Simulation summary

According to r2SCAN+rVV10, Cd2GeI6 (R-3m) has a calculated energy band gap of 2.18 eV.
At the DFT (r2SCAN) level, intermetallic Ba2MgGa (Cmcm) shows a V/N of 35.2 Å³ per atom.
According to DFT (r2SCAN), intermetallic Pd3Ga2 (I4/mmm) has an average QTAIM atomic volume of Pd of 16.5 Å3 and an average QTAIM atomic volume of Ga of 11.6 Å3.
According to r2SCAN+rVV10, CdSb2Se4 (C2/m) has a hole effective mass along [010] of 0.46 m0, a m_h* (17° from c) of 0.55 m0 and a m_h* (17° from a*) of 1.1 m0.